When the 3rd TS for Ti-O cleavage with HF2⁻(aq) as the etching species and the Ti(OH)3-OTi(OH)3 cluster standing in for TiO2 (3 further explicit waters, etchant at 1 mol/L, a path on which the metal first binds the new group; at this point: Ti-O breaks) is calculated with ωB97M-V/SMD//B3LYP-D4, the bond order (Wiberg) of the Ti–O linkage to the departing fragment is 0.04, the partial charge on the central Ti from IAO population analysis is 1.44 e and the IAO charge on the leaving O is -0.73 e.
When TS2 (aqueous Ti–O cleavage by HF2⁻, Ti(OH)3-OTi(OH)3 cluster model of TiO2) (2 further explicit waters, etchant at 1 mol/L, a path on which the metal first binds the new group; at this point: Ti-F forms) is calculated with ωB97M-V/SMD//B3LYP-D4, the bond order (Wiberg) of the Ti–O linkage to the departing fragment is 0.74, the partial charge on the central Ti from IAO population analysis is 1.42 e, the IAO charge on the leaving O is -0.74 e and the WBI of the forming Ti–F bond is 0.14.